First-principles data

## TlGa31O48 (P1), (1-11) surface
r2SCAN meta-GGA results
γ_surf: 1.29 J/m^2

## monoclinic Th5Co2(110) surface (C2/c), spin-restricted
r2SCAN meta-GGA results
remark: perhaps lowered by a distortion
γ_surf: 1.28 J/m^2

## trigonal Mg2TiIr3(11-20) surface (P-3m1)
r2SCAN meta-GGA results
γ_surf: 2.25 J/m^2

## Ta6ReAu (Pm-3), (100) surface
r2SCAN+rVV10 results
γ_surf: 3.21 J/m^2

## Au2InGa (P21/m), (11-2) surface
r2SCAN meta-GGA results
γ_surf: 0.50 J/m^2

## chalcopyrite cadmium silicon phosphide(103) surface
r2SCAN meta-GGA results
γ_surf: 0.95 J/m^2

## orthorhombic BeSiAsP(013) surface (I2_12_12_1)
r2SCAN+rVV10 results
γ_surf: 1.34 J/m^2

## Y2Ir2Al (Immm), (011) surface
DFT-LDA results
γ_surf: 1.73 J/m^2

## orthorhombic BaSm2Te4(101) surface (Pnma)
r2SCAN meta-GGA results
γ_surf: 0.54 J/m^2

## monoclinic CaAg16Cd7Si8S32(100) surface (Cm)
r2SCAN meta-GGA results
γ_surf: 0.23 J/m^2

## cubic LiRhAl2(110) surface (Fm-3m)
r2SCAN meta-GGA results
γ_surf: 1.43 J/m^2

## monoclinic Ba3Ga3N5(101) surface (C2/c)
r2SCAN meta-GGA results
γ_surf: 0.81 J/m^2

## hexagonal Ca4Mg3H14(11-20) surface (P-62m)
r2SCAN meta-GGA results
γ_surf: 0.70 J/m^2

## cubic Ca3TlN(211) surface (Pm-3m)
DFT (PBEsol) results
γ_surf: 0.91 J/m^2

## Pt2Mo-type VNi2(110) surface (Immm), spin-restricted
r2SCAN+rVV10 results
γ_surf: 2.85 J/m^2

## tetragonal IrZn4(211) surface (I4/m)
DFT (PBEsol) results
γ_surf: 1.35 J/m^2

## hexagonal MgPtCd(0001) surface (P6_3/mmc)
r2SCAN meta-GGA results
γ_surf: 1.02 J/m^2

## orthorhombic ZrCoGe(201) surface (Pnma)
r2SCAN meta-GGA results
γ_surf: 2.01 J/m^2

## Heusler Ni2ZrAl(111) surface, spin-restricted
r2SCAN meta-GGA results
γ_surf: 2.09 J/m^2

## monoclinic Ba3Sn2S7(011) surface (P2_1/c)
r2SCAN+rVV10 results
γ_surf: 0.55 J/m^2

## SrNbO3 (Pnma), (111) surface
r2SCAN+rVV10 results
γ_surf: 1.71 J/m^2

## monoclinic Hf5ZrN3(40-1) surface (C2/m)
r2SCAN meta-GGA results
γ_surf: 2.18 J/m^2

## orthorhombic W2OsB2(110) surface (Pnnm)
r2SCAN meta-GGA results
γ_surf: 2.99 J/m^2

## tetragonal ZrCuSiAs(103) surface (P4/nmm)
r2SCAN+rVV10 results
γ_surf: 1.74 J/m^2